| crystal | space group | observed | theory | formation energy [eV/atom] |
|---|---|---|---|---|
| MgRh2Se4 | Fd-3m | - | DFT-r2SCAN | -0.75 |
| NiS3 | P21/m | - | DFT-PBE | -0.12 |
| MnCoP | P-62m | - | DFT-r2SCAN | -0.61 |
| As4O4Cl12 | P-1 | - | r2SCAN+D4 | -0.81 |
| rubidium aluminum sulfate | P-3m1 | - | r2SCAN0 | -2.08 |
| Ca2ZnGe | Pmn21 | - | DFT-r2SCAN | -0.53 |
| HfInB | P-3m1 | - | DFT-r2SCAN | -0.58 |
| CaCoTc2O6 | R3 | - | r2SCAN+U | -1.99 |
| Mg2FeRuO6 | R3 | - | r2SCAN+U | -2.06 |
| Ta3Mo2Ru3B2 | Amm2 | - | DFT-r2SCAN | -0.38 |
| Be2ReO5F | P-1 | - | r2SCAN+rVV10 | -2.37 |
| Rb2AgAuI6 | C2/m | - | r2SCAN+rVV10 | -0.77 |
| TiAu4 | I4/m | - | DFT-PBE | -0.30 |
| half-Heusler VRuSb | F-43m | - | DFT-r2SCAN | -0.32 |
| Zr2Ni2GaSb | P-4m2 | - | DFT-PBE | -0.70 |
| palladium disulfide | C2/m | PdS2 (Pbca): formation enthalpy -19.4 kcal/mol (298 K) | r2SCAN+rVV10 | -0.29 |